Computed values

compound	space group	case	method	remark	substitution energy E$_{sub}$ [eV]
tetragonal BaTeSe$_{2}$	P4mm	K replacing Ba (KBa), 1 in 8	r²SCAN	-	2.29
wurtz-stannite Cu$_{2}$MgSiSe$_{4}$	-	O replacing Se (OSe) (site 3 of 3), 1 in 16	HSE	doubtful: it includes the strain energy of another functional's geometry	-1.81
orthorhombic Ni$_{2}$Zr$_{2}$GeSb	Fdd2	Ta replacing Zr (TaZr), 1 in 8	BEEF-vdW	doubtful: it includes the strain energy of another functional's geometry	2.04
monoclinic Zn$_{5}$Hg$_{3}$Te$_{8}$	Cm	Al replacing Zn (AlZn) (site 3 of 4), 1 in 10	GGA-PBEsol	-	0.71
tetragonal ZnCuAgGeTe$_{4}$	I-4	Cd replacing Zn (CdZn), 1 in 5	AM05	doubtful: it includes the strain energy of another functional's geometry	-0.05
Pd5BiSe	P4/mmm	Ge substituting for Bi, 1 in 4	GGA-PBEsol	-	-0.18
Ga4P3As	Pm	S substituting for P (site 5 of 6), 1 in 12	HSE	doubtful: it includes the strain energy of another functional's geometry	0.88
rhombohedral BiZn$_{2}$SbO$_{6}$	R-3	N replacing O (NO), 1 in 18	r²SCAN+D3(BJ)	doubtful: it includes the strain energy of another functional's geometry	4.42
CrB-type tantalum monoboride	-	Cd replacing Ta (CdTa), 1 in 14	LAK	doubtful: it includes the strain energy of another functional's geometry	4.83
orthorhombic Al$_{4}$Pt$_{3}$IrSr$_{2}$	C222	Ag replacing Pt (AgPt) (4-fold site), 1 in 9	BEEF-vdW	doubtful: it includes the strain energy of another functional's geometry	2.02
FeB-type zirconium monogermanide	-	Hf replacing Zr (HfZr), 1 in 16	N12	doubtful: it includes the strain energy of another functional's geometry	0.33
skutterudite Ru$_{4}$BaSb$_{12}$	-	Pt replacing Ru (PtRu), 1 in 8	r²SCAN	-	-1.52
Mg3BN3	P63/mmc	Cr substituting for Mg (4-fold site), 1 in 18	r²SCAN+rVV10	-	2.38
vacancy-ordered double perovskite rubidium hexachlorostannate	-	Sr replacing Rb (SrRb), 1 in 8	PBEsol+D3(BJ)	doubtful: it includes the strain energy of another functional's geometry	-1.03
Heusler InPd$_{2}$Sc	-	Au replacing Pd (AuPd), 1 in 16	HSE	-	0.69
D88 Zr$_{5}$Si$_{3}$	-	In replacing Zr (InZr) (15-fold site), 1 in 20	PET-MAD-S 1.6 (machine-learned potential)	-	1.58